DFT results

Within PBEsol, RbKAuAs (space group P21/m) (remark: doubtful) is found to have a static relative permittivity of 12.7.